Calculated properties

Sn2S3Se [P3m1], (0001) in-plane biaxial strain of +2% by PBE+D3(BJ) → lattice constant a 3.780 Å, lattice constant c 11.44 Å, density 4.838 g/cm³, mean distance to the nearest neighbour 2.630 Å, shortest distance from S to its first shell of neighbours 2.610 Å, longest distance from S to its first shell of neighbours 2.618 Å
PtPdGe2 [Pmc2_1] by DFT-PBEsol → volume 16.0 Å³/atom
InAl2GaSe6, sheet by PBE+D3(BJ) → theoretical smallest direct gap 0.581 eV
ZrPtSi2 [Pmn2_1] by DFT-r2SCAN → density of states within about 0.2 eV of the Fermi level 0.262 states/eV per atom
hafnia (HfO2) [Pbcn] by DFT-PBEsol → mean electronic relative permittivity 4.729, long-wavelength refractive index (mean over directions) 2.175; vs observed: HfO2 (phase not stated): electronic permittivity 4 (from refractive index squared), refractive index 1.95 (infrared)
Hf4CN3 [C2/m], C2/m order with 42% unlike pairs by DFT-r2SCAN → energy of formation -1.84 eV/atom
Fe2Mn [P-3m1] by MEAM (force field) (remark: not the ground state) → shear modulus (Hill average) 41.01 GPa, Young's modulus (Hill average) 113.3 GPa, elastic constant C11 238.7 GPa, elastic constant C12 129.1 GPa, elastic constant C13 110.7 GPa, elastic constant C33 257.7 GPa
RbNaO [P4/nmm] by DFT-HSE06 → theoretical band gap 2.03 eV